Ca4Sc7HfZr4AsS23 (P1) was studied in DD-r²SCANH with spin-orbit coupling, where its calculated band gap equals 2.0 eV.